Computed values

Formula	Space group	System	Method	Remark	Result
low quartz (O2Si)	-	C replacing O next to a K interstitial, most stable geometry for each charge state	HSE06	the supercell may bias an open shell's anisotropy; not checked against measurements	dE_f/dε for biaxial strain in the (001) plane, tension positive, q = 0 -107 meV/%; minimum ∂E_form/∂ε over orientations, uniaxial tension along [100] with lateral relaxation, charge state 0 -71 meV/%; highest slope of formation energy vs. tensile strain among defect orientations, uniaxial stress along [100], charge 0 -30 meV/%
α-Al2O3	R-3c	Cl replacing O next to Y replacing Al, most stable geometry for each charge state	DD-r2SCAN	the supercell may bias an open shell's anisotropy; not checked against measurements	strain derivative of the defect formation energy, dE_f/dε, for biaxial tension in the (001) plane, q = +2, EF at the VBM -591 meV/%; minimum ∂E_form/∂ε over orientations, uniaxial tension along [100] with lateral relaxation, charge state +2, Fermi level at Ev -237 meV/%; max. dE_f/dε over orientations (uniaxial stress ∥ [100], tensile ε > 0, q = +2, EF = E_VBM) -155 meV/%